C3H9ClSi [P2_1/m], (100)-plane biaxial strain: +2% by SG4 (remark: doubtful) -> direction-averaged hole mass mh (harmonic mean) 2.399 m_e
Ti6PtIn [Pm-3], at 1.5 GPa by PET-OMat-S (machine-learned potential) -> average volume per atom 16.8 Å³ per atom
Ag2Cu2AlInGa2Se4Te4 [C2] by rMS-RPBEl -> computed electronic band gap 0.40 eV
Pt3ZrO [Pm-3m], at the lattice parameters of Ti3ZrO by vdW-DF2 -> Voigt–Reuss–Hill shear modulus 35.88 GPa, VRH Young's modulus 101.8 GPa, elastic stiffness c11 352.2 GPa, elastic stiffness c12 137.9 GPa, elastic stiffness c44 13.52 GPa, ν_VRH 0.419
TiVPtS6 [Cm], (010)-plane biaxial strain: -1% by HSE06+D3(BJ) -> maximum local spin moment 1.173 μ_B
Nb3TaMo4 [P4/mmm] by PBEsol -> density of states within about 0.2 eV of the Fermi energy 0.632 states/eV per atom, Voigt–Reuss–Hill shear modulus 87.25 GPa, VRH Young's modulus 233.0 GPa, elastic stiffness c11 411.1 GPa, elastic stiffness c12 148.8 GPa, elastic stiffness c13 149.4 GPa
C4H10Br2CuN10 [P-1], at 4 GPa by r²SCAN+D3(BJ) (remark: without LO-TO splitting) -> highest optical phonon frequency at Γ 3433 cm-1
Ru3Si4 [C2/m] by SevenNet-l3i5 (machine-learned potential) -> bulk modulus 155 GPa
K2CdSnI6 [R3] by HSE06 -> CBM effective mass 0.35 m_e
V3Ag [Pm-3m] by LDA (VWN) -> density of states within about 0.2 eV of the Fermi energy 1.690 states/eV per atom, mean magnitude of the group velocity on the Fermi surface 2.379 10⁵ m/s
pyrochlore Bi2Sn2O7 [Fd-3m], under uniaxial strain of +2% in the [110] direction by M08-SO -> strong optical absorption onset E_onset at 10 μm⁻¹ 7.109 eV, spectral reflectance at 589 nm 11.39 %, refractive index at 589 nm 2.019, optical constant k at λ = 589 nm 0.000, refractive index at 193 nm 2.539, optical constant k at λ = 193 nm 0.000
CoPtAl6 [R3m] by PBEsol -> net magnetization 0.12 μB per atom